Na2InLaIBr5 [P1] was studied in DFT (LDA) (remark: doubtful: it includes the strain energy of another functional's geometry), where its ΔEf equals -1.70 eV/atom.

Rb3AlGa2O6 [C2/m] was studied in PBEsol+D3(BJ) (remark: doubtful: it includes the strain energy of another functional's geometry), where its ΔEf equals -2.16 eV/atom.